DFT results

Task: estimate the PET-MAD-S 1.6 (machine-learned potential) result for wurtzite BeTe (P63mc).
Answer: stiffness matrix element C44 29.93 GPa, νH 0.226, longitudinal acoustic velocity (polycrystalline average) 4.538 km s⁻¹, transverse sound velocity vt of the polycrystalline aggregate 2.702 km s⁻¹ and Debye temperature from elastic wave velocities 314.3 K

Task: estimate the SevenNet-l3i5 (machine-learned potential) result for the Fe-Pd compound Fe7Pd2 (P-3m1).
Answer: stiffness matrix element C44 25.24 GPa, νH 0.411, longitudinal acoustic velocity (polycrystalline average) 4.707 km s⁻¹, transverse sound velocity vt of the polycrystalline aggregate 1.832 km s⁻¹ and Debye temperature from elastic wave velocities 265.0 K

Task: estimate the PET-OMat-S (machine-learned potential) result for the Co-Pd-Pt-Ru compound Co4Pd4PtRu4 (I4/m).
Answer: stiffness matrix element C44 134.3 GPa, νH 0.286, longitudinal acoustic velocity (polycrystalline average) 5.120 km s⁻¹, transverse sound velocity vt of the polycrystalline aggregate 2.805 km s⁻¹ and Debye temperature from elastic wave velocities 389.7 K

Task: estimate the PET-MAD-S 1.6 (machine-learned potential) result for InAl3SbAs3 (P3m1).
Answer: stiffness matrix element C44 26.30 GPa, νH 0.275, empirically estimated Vickers hardness 4.840 GPa, longitudinal acoustic velocity (polycrystalline average) 4.872 km s⁻¹, transverse sound velocity vt of the polycrystalline aggregate 2.712 km s⁻¹ and Debye temperature from elastic wave velocities 304.2 K

Task: estimate the MACE-MPA-0 (machine-learned potential) result for CdPb5Se3Te3 (P3m1).
Answer: stiffness matrix element C44 19.51 GPa, νH 0.342, longitudinal acoustic velocity (polycrystalline average) 2.807 km s⁻¹, transverse sound velocity vt of the polycrystalline aggregate 1.376 km s⁻¹ and Debye temperature from elastic wave velocities 145.6 K

Task: estimate the HSE06 result for Sr3Mg3In2Ga (P-62m).
Answer: stiffness matrix element C44 35.70 GPa, νH 0.266, longitudinal acoustic velocity (polycrystalline average) 3.789 km s⁻¹, transverse sound velocity vt of the polycrystalline aggregate 2.140 km s⁻¹ and Debye temperature from elastic wave velocities 228.2 K

Task: estimate the PET-OMat-S (machine-learned potential) result for Nb5Cu2 (I4/mmm).
Answer: stiffness matrix element C44 11.21 GPa, νH 0.429, longitudinal acoustic velocity (polycrystalline average) 4.774 km s⁻¹, transverse sound velocity vt of the polycrystalline aggregate 1.678 km s⁻¹ and Debye temperature from elastic wave velocities 222.2 K

Q: What does SevenNet-0 (machine-learned potential) give for silver lanthanum oxide (AgLaO2) (R-3m)?
A: The stiffness matrix element C44 is 10.30 GPa and the νH is 0.380.

Q: What does SevenNet-0 (machine-learned potential) give for Ag2InGaO4 (P-3m1)?
A: The stiffness matrix element C44 is 10.00 GPa and the νH is 0.388.

Task: estimate the HISS result for rhenium silicide (Re3Si) (Fm-3m).
Answer: stiffness matrix element C44 83.92 GPa, νH 0.398, longitudinal acoustic velocity (polycrystalline average) 5.214 km s⁻¹, transverse sound velocity vt of the polycrystalline aggregate 2.149 km s⁻¹ and Debye temperature from elastic wave velocities 302.4 K

Task: estimate the PET-OMat-S (machine-learned potential) result for the Ru-Al-Cu compound RuAl5Cu2 (P-6m2).
Answer: stiffness matrix element C44 7.92 GPa and νH 0.400

Task: estimate the MACE-MPA-0 (machine-learned potential) result for C2SiTi (P63mc).
Answer: stiffness matrix element C44 62.71 GPa, νH 0.316, longitudinal acoustic velocity (polycrystalline average) 7.696 km s⁻¹, transverse sound velocity vt of the polycrystalline aggregate 3.993 km s⁻¹ and Debye temperature from elastic wave velocities 588.3 K

Q: What does GFN1-xTB (tight binding) give for the Ag-Cu compound Ag7Cu (I4/mmm)?
A: The stiffness matrix element C44 is 28.96 GPa, the νH is 0.405, the longitudinal acoustic velocity (polycrystalline average) is 3.878 km s⁻¹, the transverse sound velocity vt of the polycrystalline aggregate is 1.553 km s⁻¹ and the Debye temperature from elastic wave velocities is 198.7 K.

Task: estimate the PET-MAD-S 1.6 (machine-learned potential) result for the Mg-Pd-Cd compound MgPd5Cd2 (I4/mmm).
Answer: stiffness matrix element C44 74.58 GPa, νH 0.354, longitudinal acoustic velocity (polycrystalline average) 4.138 km s⁻¹, transverse sound velocity vt of the polycrystalline aggregate 1.966 km s⁻¹ and Debye temperature from elastic wave velocities 260.7 K

Q: What does PET-MAD-S 1.6 (machine-learned potential) give for Ti3TaAl2C2 (P-3m1)?
A: The stiffness matrix element C44 is 121.8 GPa, the νH is 0.189, the longitudinal acoustic velocity (polycrystalline average) is 7.003 km s⁻¹, the transverse sound velocity vt of the polycrystalline aggregate is 4.335 km s⁻¹ and the Debye temperature from elastic wave velocities is 590.6 K.

Task: estimate the PET-MAD-S 1.6+D3(BJ) (machine-learned potential) result for BiBrPo (P3m1).
Answer: stiffness matrix element C44 13.28 GPa and νH 0.295

Task: estimate the PET-OMat-S (machine-learned potential) result for the Mn-Fe-Pt-Ni compound Mn4FePtNi4 (P4mm) (remark: doubtful: it relaxed to a cell whose proportions differ from the given one's by over 8%).
Answer: stiffness matrix element C44 103.8 GPa and νH 0.384

Task: estimate the SevenNet-0 (machine-learned potential) result for ordered In0.5Al0.5P0.5Sb0.5 (P3m1).
Answer: stiffness matrix element C44 14.62 GPa, νH 0.339, empirically estimated Vickers hardness 2.739 GPa, longitudinal acoustic velocity (polycrystalline average) 4.158 km s⁻¹, transverse sound velocity vt of the polycrystalline aggregate 2.055 km s⁻¹ and Debye temperature from elastic wave velocities 224.9 K

Task: estimate the SevenNet-l3i5 (machine-learned potential) result for Ir2PtAl3 (P4/mmm).
Answer: stiffness matrix element C44 48.69 GPa, νH 0.398, longitudinal acoustic velocity (polycrystalline average) 4.708 km s⁻¹, transverse sound velocity vt of the polycrystalline aggregate 1.937 km s⁻¹ and Debye temperature from elastic wave velocities 269.4 K

Task: estimate the EAM (force field) result for CoCuAl (P3m1).
Answer: stiffness matrix element C44 30.51 GPa, νH 0.341, longitudinal acoustic velocity (polycrystalline average) 4.539 km s⁻¹, transverse sound velocity vt of the polycrystalline aggregate 2.232 km s⁻¹ and Debye temperature from elastic wave velocities 316.6 K

Q: What does MACE-MPA-0 (machine-learned potential) give for LaPdAs (I41md)?
A: The stiffness matrix element C44 is 24.72 GPa, the νH is 0.349, the longitudinal acoustic velocity (polycrystalline average) is 4.000 km s⁻¹, the transverse sound velocity vt of the polycrystalline aggregate is 1.926 km s⁻¹ and the Debye temperature from elastic wave velocities is 226.4 K.

Q: What does MACE-MPA-0 (machine-learned potential) give for magnesium indium cobalt chloride (MgInCoCl6) (P312)?
A: The stiffness matrix element C44 is 8.17 GPa, the νH is 0.249, the longitudinal acoustic velocity (polycrystalline average) is 3.298 km s⁻¹, the transverse sound velocity vt of the polycrystalline aggregate is 1.908 km s⁻¹ and the Debye temperature from elastic wave velocities is 214.5 K.

Q: What does SevenNet-l3i5 (machine-learned potential) give for the Cr-Fe-Al compound CrFeAl (I4mm) (remark: doubtful: it relaxed to a cell whose proportions differ from the given one's by over 8%)?
A: The stiffness matrix element C44 is 92.29 GPa, the νH is 0.335, the longitudinal acoustic velocity (polycrystalline average) is 6.473 km s⁻¹, the transverse sound velocity vt of the polycrystalline aggregate is 3.227 km s⁻¹ and the Debye temperature from elastic wave velocities is 471.3 K.

Q: What does PET-OMat-S (machine-learned potential) give for zincblende CdS (F-43m)?
A: The stiffness matrix element C44 is 26.76 GPa, the νH is 0.345, the longitudinal acoustic velocity (polycrystalline average) is 4.128 km s⁻¹, the transverse sound velocity vt of the polycrystalline aggregate is 2.007 km s⁻¹ and the Debye temperature from elastic wave velocities is 226.2 K.
Experimentally, CdS (P63mc) has a Poisson's ratio of 0.38 and a longitudinal speed of sound of 4.5 km/s (300 K). Experimentally, CdS (hexagonal, P63mc) has a Debye temperature of 215 K. Experimentally, CdS (hexagonal, class 6mm, P63mc) has a transverse speed of sound of 1800 m/s (piezoelectrically stiffened shear mode v4D).